First-principles data

Calculations on trigonal PbMg2SeTe2 in P3m1 (external pressure of 2 GPa) with TPSSh yield a calculated band gap of 1.16 eV.